First-principles data

1. RhLaSi3 [I4mm], applied [100]–[001] shear of +1.2%: DFT-PBEsol electronic density of states near the Fermi level (within about 0.2 eV) 0.353 states/eV per atom, strain energy E_s 0.567 meV per atom, tangential stress 0.870 GPa
2. ordered Zr0.5Ti0.5Pb [Pmma], [100] axis strained uniaxially by +3%: revPBE+SOC electronic density of states near the Fermi level (within about 0.2 eV) 0.534 states/eV per atom
3. CuGe2SnO5 [P3m1], (0001) biaxial strain, ε = +0.5%: rev-vdW-DF2 electronic density of states near the Fermi level (within about 0.2 eV) 0.253 states/eV per atom, spin polarisation of the electronic states near the Fermi level -33.88 %, maximum spin magnetic moment on a single atom 0.136 Bohr magnetons, strain energy E_s 0.493 meV per atom, mean in-plane normal stress in the tension-positive convention 1.217 GPa
4. rocksalt lanthanum arsenide: MS2 (remark: doubtful) electronic density of states near the Fermi level (within about 0.2 eV) 0.069 states/eV per atom
5. Ni3PtGeSi3 [Pm]: DFT (LDA) electronic density of states near the Fermi level (within about 0.2 eV) 0.290 states/eV per atom
6. ordered Sn0.5Ge0.5Se2 [Cmmm]: TPSS electronic density of states near the Fermi level (within about 0.2 eV) 0.406 states/eV per atom
7. CuNiZr [P-62m]: PW91 electronic density of states near the Fermi level (within about 0.2 eV) 0.747 states/eV per atom
8. Pb2SbF [P4/mmm]: DFT-PBEsol electronic density of states near the Fermi level (within about 0.2 eV) 0.303 states/eV per atom, average v_F 5.454 10⁵ m/s, G_Hill 21.82 GPa, isotropic Young's modulus in the Voigt–Reuss–Hill (VRH) scheme 56.96 GPa, C11 101.3 GPa, C12 43.43 GPa
9. WNbS4 [Cm], (100) biaxial strain, ε = -1.2%: r²SCAN+rVV10 electronic density of states near the Fermi level (within about 0.2 eV) 0.428 states/eV per atom
10. WVN2 [Pmm2], (001) biaxial strain, ε = +1.6%: WC electronic density of states near the Fermi level (within about 0.2 eV) 0.481 states/eV per atom
11. AlRhIr [Pmmm]: WC (remark: doubtful) electronic density of states near the Fermi level (within about 0.2 eV) 1.024 states/eV per atom
12. fcc copper: rVV10 electronic density of states near the Fermi level (within about 0.2 eV) 0.307 states/eV per atom, average v_F 10.90 10⁵ m/s, G_Hill 47.74 GPa, isotropic Young's modulus in the Voigt–Reuss–Hill (VRH) scheme 128.2 GPa, C11 168.4 GPa, C12 119.1 GPa [lab value: shear modulus 48 GPa (polycrystal, 293 K), Young's modulus 125 GPa (fcc), C11 168 GPa (fcc, single crystal), C12 121 GPa (single crystal, 300 K)]
13. ZrCo2SrO6 [P4/mmm]: DFT-PBEsol (remark: doubtful) electronic density of states near the Fermi level (within about 0.2 eV) 0.439 states/eV per atom
14. ordered PdGe0.25Si0.75 [Pm], (001) plane strained biaxially by +3.6%, remaining dimensions unchanged: WC electronic density of states near the Fermi level (within about 0.2 eV) 0.248 states/eV per atom
15. Sn2Ag3Cu3 [P4mm]: RPBE (remark: doubtful) electronic density of states near the Fermi level (within about 0.2 eV) 0.323 states/eV per atom
16. CaSr3 [Pm-3m]: DFT-PBE (remark: doubtful) electronic density of states near the Fermi level (within about 0.2 eV) 1.267 states/eV per atom, average v_F 2.628 10⁵ m/s
17. MoTi3N2 [Imm2], [010] axis strained uniaxially by +1.5%: WC electronic density of states near the Fermi level (within about 0.2 eV) 0.730 states/eV per atom
18. AlNi2PtCu4 [R-3m]: optB88-vdW electronic density of states near the Fermi level (within about 0.2 eV) 0.494 states/eV per atom
19. purple gold (AuAl2): DFT-r2SCAN electronic density of states near the Fermi level (within about 0.2 eV) 0.294 states/eV per atom, average v_F 11.26 10⁵ m/s
20. Ru2Si [P63/mmc]: DFT-PBE electronic density of states near the Fermi level (within about 0.2 eV) 1.315 states/eV per atom
21. ZrSeTe, two-dimensional structure, biaxial in-plane strain ε = -3%: DFT-PBEsol electronic density of states near the Fermi level (within about 0.2 eV) 0.344 states/eV per atom, strain energy E_s 12.56 meV per atom, mean normal membrane stress (tension positive) -1.799 N/m
22. Nb2VCN2 [P-6m2]: WC electronic density of states near the Fermi level (within about 0.2 eV) 0.418 states/eV per atom
23. Na2Al2SiSn [P4mm]: DFT-PBE (remark: doubtful) electronic density of states near the Fermi level (within about 0.2 eV) 0.183 states/eV per atom
24. PdPt3SiGe3 [Pm], fixed Pt3NiSiGe3 cell: DFT-PBE electronic density of states near the Fermi level (within about 0.2 eV) 0.243 states/eV per atom